First-principles data

crystal & symmetry & method & remark & result \\
\hline
Ti$_3$PtN & No. 47 & optB86b-vdW & doubtful: it includes the strain energy of another functional's geometry & E$_{form}$ -1.18 eV atom⁻¹ \\
K$_3$ClI$_2$ & No. 164 & PBEsol & - & E$_{form}$ -1.74 eV atom⁻¹ \\
β-Bi$_2$Pd & - & PBEsol & - & electronic density of states near the Fermi level (within about 0.2 eV) 0.423 states/eV per atom; average electron speed at the Fermi level 8.634 10⁵ m/s; G$_{Hill}$ 19.36 GPa; Hill Young's modulus E$_H$ 52.97 GPa; elastic stiffness c11 105.5 GPa; elastic stiffness c12 64.15 GPa \\
In$_3$As$_2$Sb & No. 156 & r²SCAN & without LO-TO splitting & maximum zone-center phonon frequency (no LO-TO splitting) 212 cm⁻¹ \\